DFT results

Crystal; Method; Singlet energy relative to the triplet [eV]
ClV⁺ in 3C-SiC at (+2, 0, −2)% strain; r2SCAN with broken-symmetry determinants; 0.14
NV⁻ in diamond with side Si at (−1, −1, 0)% strain, 0.56% ¹³C and 10% ²⁹Si; r2SCAN broken-symmetry total energies; 0.16